{"formula": "(100) monoclinic Au4Ag5In surface", "sg": "C2/m", "case": "14.5 Å film", "xc": "DFT-PBEsol", "remark": "doubtful: the k-mesh, or the interpolation on it, may be too coarse", "work function [eV]": 4.58}
{"formula": "orthorhombic Mn5B2Ge", "sg": "Fmmm", "case": "S substitutional on B, 1 in 8", "xc": "r²SCAN+rVV10", "substitution energy [eV]": 0.76}
{"formula": "(11-20) trigonal ordered Cd0.25Hg0.5Zn0.25S surface", "sg": "P3m1", "case": "6.1 Å film", "xc": "DFT-PBEsol", "ionization potential [eV]": 5.91}
{"formula": "(101) tetragonal Ag4Cu3 surface", "sg": "I4/mmm", "case": "8.4 Å film", "xc": "DFT-r2SCAN", "mean distance to the nearest neighbour [Å]": 2.598, "distance between the film's outermost nuclei [Å]": 7.404, "shortest distance between two atoms [Å]": 2.426}